Bis(hexafluoroacetylacetonato)copper adsorbed on amorphous SiO2 with 4.1 OH per nm² (2.90 nm² cell) was studied in ωB97M-V//r²SCAN+rVV10 (remark: not checked against measurements; one patch of a glass that a learned potential made; the slab has a lower form), where its molecular E_ads, negative for exothermic adsorption equals -1.44 eV.
(cyclopentadienyl)tris(dimethylamido)hafnium adsorbed on β-Si3N4(0001) with 6.0 Cl and 6.0 NH per nm² (1.50 nm² cell) was studied in r²SCAN+rVV10 (remark: not checked against measurements), where its molecular E_ads, negative for exothermic adsorption equals -0.63 eV.
Within HSE06-D3(BJ)//r²SCAN+rVV10, Hf(NO3)4 adsorbed on a full inhibitor layer of acetic acid (bound by AcOH + OH* → C2H3O2* + H2O; 6.7 per nm²) on amorphous HfO2 with 6.7 OH/nm² (lateral cell area: 1.19 nm²) (remark: not checked against measurements; one patch of a glass that a learned potential made) is found to have a molecular E_ads, negative for exothermic adsorption of -1.66 eV.
Tetrakis(dimethylamido)hafnium adsorbed on a full inhibitor layer of butanethiol (bound by BuSH → C4H9S* + H*; 4.4 per nm²), less one molecule per cell, on clean (010) surface of orthorhombic NiSi (Pnma, b < a and b < c) (lateral cell area: 1.13 nm²) was studied in rev-vdW-DF2//r²SCAN+rVV10 (remark: not checked against measurements; crowded by its periodic images; the reference layer relaxed to a lower form; the slab has a lower form), where its molecular E_ads, negative for exothermic adsorption equals -0.57 eV.
Within r²SCAN+rVV10, MoO2Cl2 adsorbed on a full inhibitor layer of acetic acid (bound by AcOH + OH* → C2H3O2* + H2O; 4.1 per nm²), less one molecule per cell, on Mo native oxide, modeled as a-MoO3 with 4.1 OH/nm² (lateral cell area: 1.46 nm²) (remark: not checked against measurements; a structure isn't fully relaxed; one patch of a glass that a learned potential made; the reference layer relaxed to a lower form) is found to have a molecular E_ads, negative for exothermic adsorption of -0.66 eV.
HfCl4 adsorbed on Si(110), with one H on each top Si atom (1.25 nm² cell) was studied in rev-vdW-DF2//r²SCAN+rVV10 (remark: not checked against measurements), where its molecular E_ads, negative for exothermic adsorption equals -0.36 eV.
(cyclopentadienyl)tris(dimethylamido)hafnium adsorbed on a full inhibitor layer of octylphosphonic acid (bound by OctPO3H2 → PC8H18O3* + ½ H2; 5.7 per nm²), less one molecule per cell, on clean (0001) surface of ruthenium (lateral cell area: 1.57 nm²) was studied in optB88-vdW//r²SCAN+rVV10 (remark: not checked against measurements; the reference layer relaxed to a lower form), where its molecular E_ads, negative for exothermic adsorption equals -1.01 eV.
Within RPBE//r²SCAN+rVV10, H2 adsorbed on TiN(111), with a full layer of O in the places of the next N, and H on one O in three, carrying the product of O-H* + Ru(dmbd)(CO)3 → O-Ru(CO)3(dmbd·H)* (lateral cell area: 0.93 nm²) (remark: not checked against measurements; includes a rearrangement of the surface) is found to have a molecular E_ads, negative for exothermic adsorption of -0.49 eV.
MoCl5 adsorbed on a full inhibitor layer of aniline (bound by aniline → aniline*; 0.9 per nm²) on amorphous Al2O3 with 7.2 F per nm² (1.11 nm² cell) was studied in HSE06-D3(BJ)//r²SCAN+rVV10 (remark: not checked against measurements; includes a rearrangement of the surface; one patch of a glass that a learned potential made; the slab has a lower form), where its molecular E_ads, negative for exothermic adsorption equals -1.13 eV.
Within r²SCAN+rVV10, triethylaluminium adsorbed on a full inhibitor layer of aniline (bound by aniline → C6H6N* + ½ H2; 5.4 per nm²), less one molecule per cell, on clean (111) surface of copper (lateral cell area: 1.48 nm²) (remark: not checked against measurements) is found to have a molecular E_ads, negative for exothermic adsorption of -0.72 eV.
MoCl5 adsorbed on a full inhibitor layer of benzoic acid (bound by PhCOOH → C7H5O2* + ½ H2; 2.0 per nm²), less one molecule per cell, on bare W(110) (1.48 nm² cell) was studied in rev-vdW-DF2//r²SCAN+rVV10 (remark: not checked against measurements), where its molecular E_ads, negative for exothermic adsorption equals -6.26 eV.
Within optB88-vdW//r²SCAN+rVV10, Mo(CO)6 adsorbed on a full inhibitor layer of hexanethiol (bound by HexSH → C6H13S* + ½ H2; 5.9 per nm²) on bare Mo(110) (1.54 nm² cell) (remark: not checked against measurements) is found to have a molecular E_ads, negative for exothermic adsorption of -0.49 eV.